Computed values

orthorhombic Ru₇IrO₁₆ (ruthenium iridium oxide) [Immm] / DFT-r2SCAN / net magnetic moment μ: 0.03 μB/atom
trigonal Bi₂K₃I₆Br₃ [P3̄m1], (011̄2) surface plane / r²SCAN+rVV10 (remark: perhaps lowered by a distortion) / γ_surf: 0.13 J m⁻²
V4GaN2 [Cmcm] / DFT-r2SCAN / volume per atom: 11.0 Å^3/atom
monoclinic Rb₂Pb₂Te₃ (rubidium lead telluride) [C2/c], (201̄) surface plane / r²SCAN+rVV10 / γ_surf: 0.25 J m⁻²